Calculated properties

## CH<sub>3</sub>NCH<sub>2</sub>(ads) on RuAl(110) with Al/Ru termination
optB88-vdW//rev-vdW-DF2 results
remark: the same calculation in rev-vdW-DF2 missed its lab check on binding energies
harmonic free energy of adsorption at 10 Pa (200 °C): -0.48 eV
harmonic free energy of adsorption at 10 Pa (300 °C): -0.20 eV
harmonic free energy of adsorption at 10 Pa (400 °C): 0.07 eV